| Compound | Symmetry | Functional | Absorption cross section per unit volume of a small sphere in water from 400 to 700 nm [μm²/μm³] | Absorption cross section per unit volume of a small sphere in water from 700 to 1350 nm [μm²/μm³] |
|---|---|---|---|---|
| RhPtZn4 | C2/m | r2SCAN | 20 | 5.6 |